{"compound": "O-bound Ru(CO)₃(TMM·H) complex from the reaction of Ru(TMM)(CO)₃ (TMM = trimethylenemethane) with surface O-H on amorphous TiO₂ having 4.1 OH per nm²", "system": "reaction Ru(CO)3(tmm·H)* + H2 → RuH(CO)3* + tmm·H2, lateral cell area: 1.46 nm²", "method": "r2SCAN+rVV10", "remark": "one patch of a glass that a learned potential made", "length of the new Ru-H bond in the product [Å]": 1.62}
{"compound": "β-Si3N4(0001) with 6.0 OH and 6.0 NH per nm², carrying the product of O-H* + Ru(EtCp)2 → O-Ru(EtCp)* + EtCpH", "system": "reaction Ru(EtCp)* + H2 → RuH* + EtCpH, lateral cell area: 1.50 nm²", "method": "r2SCAN+rVV10", "remark": "a structure isn't fully relaxed; the slab has a lower form", "length of the new Ru-H bond in the product [Å]": 1.55}
{"compound": "amorphous SiO2 with 4.1 OH per nm², carrying the product of O-H* + Ru(PhEt)(Et-chd) → O-Ru(PhEt)(Et-chd·H)*", "system": "reaction Ru(PhEt)(Et-chd·H)* + H2 → RuH(PhEt)* + Et-chd·H2, 1.45 nm² cell", "method": "r2SCAN+rVV10", "remark": "one patch of a glass that a learned potential made; the precursor's own reaction is doubtful; the slab has a lower form", "length of the new Ru-H bond in the product [Å]": 1.60}
{"compound": "hydroxylated monoclinic ZrO2(-111), with 4.5 bridging OH per nm², carrying the product of O-H* + Ru(tmm)(CO)3 → O-Ru(CO)3(tmm·H)*", "system": "reaction Ru(CO)3(tmm·H)* + H2 → Ru(CO)2(tmm·H)(H2)* + CO, lateral cell area: 1.33 nm²", "method": "r2SCAN+rVV10", "length of the new Ru-H bond in the product [Å]": 1.83}